{"compound": "Br4Cl2ReTl2 (110) surface", "space_group": "C2/m", "system": "thickness t = 23.0 Å", "method": "HSE06", "remark": "not the ground state", "max. atomic spin moment m_s [μB]": 2.105}
{"compound": "Hf6Se5Te7", "space_group": "Pm", "method": "r²SCAN+D3(BJ)", "density [g/cm³]": 7.542, "average nearest-neighbor distance [Å]": 2.746, "a-axis lattice constant [Å]": 6.692, "length of lattice vector b [Å]": 3.872, "lattice parameter c [Å]": 20.16, "lattice angle β of the conventional cell [°]": 96.01}
{"compound": "PdAl3 intermetallic", "space_group": "Pnma", "system": "(100) facet, thickness t = 10.1 Å", "method": "HSE06", "remark": "doubtful: it includes the strain energy of another functional's geometry", "surface energy σ [J m⁻²]": 1.42}
{"compound": "strontium uranium copper sulfide Sr2UCu2S5", "space_group": "C2/m", "system": "(010) facet, thickness t = 3.9 Å", "method": "r2SCAN", "surface energy σ [J m⁻²]": 0.66}
{"compound": "tantalum titanium carbide Ta2Ti3C5", "space_group": "Immm", "system": "(010) facet, thickness t = 8.7 Å", "method": "r2SCAN", "surface energy σ [J m⁻²]": 1.72}
{"compound": "Hf5Fe4Ga", "space_group": "P4/mmm", "method": "PBEsol", "lowest optical-branch frequency at the BZ center (negative for an imaginary mode) [cm^-1]": 43.05}
{"compound": "NbCrMo4 intermetallic", "space_group": "P2/m", "method": "AM05", "electronic DOS in a window of about ±0.4 eV centered on the Fermi energy [states/eV per atom]": 0.620}
{"compound": "TiNb3Co4Si4", "space_group": "Pm", "method": "MACE-MPA-0 (machine-learned potential)", "v_t (polycrystal) [km/s]": 2.969, "θ_D^el [K]": 402.7}